Computed values

formula; case; theory; result
planar-constrained hexagonal h-ZnO with 16.7% of the cations replaced by Na and 16.7% by Y; zero external stress, random alloy modelled by one Zn32Na8Y8O48 SQS; r2SCAN+rVV10; "mean Bader net atomic charge on zinc 1.28 e; mean Bader net atomic charge on sodium 0.85 e; mean Bader net atomic charge on yttrium 2.16 e; mean Bader net atomic charge on oxygen -1.36 e"
zinc blende ZnO with La on 12.5% of the cation sites and compensating vacancies on 6.25% of the cation sites; stress-free, one quasi-random Zn39La6O48 cell; r2SCAN+rVV10; "mean Bader net atomic charge on zinc 1.27 e; mean Bader net atomic charge on lanthanum 2.11 e; mean Bader net atomic charge on oxygen -1.29 e"
flat-held layered hexagonal Zn0.67Mg0.33O containing Se substituents on 8.33% of anion sites; zero external stress, random alloy modelled by one Zn32Mg16O44Se4 SQS; r2SCAN+rVV10; "mean Bader net atomic charge on zinc 1.24 e; mean Bader net atomic charge on magnesium 1.74 e; mean Bader net atomic charge on selenium -0.91 e; mean Bader net atomic charge on oxygen -1.45 e"
layered hexagonal (held flat) Zn0.67Mg0.33O with uncompensated vacancies on 4.17% of the O sites; zero external stress, random alloy modelled by one Zn32Mg16O46 SQS; r2SCAN+rVV10; "mean Bader net atomic charge on zinc 1.22 e; mean Bader net atomic charge on magnesium 1.74 e; mean Bader net atomic charge on oxygen -1.45 e"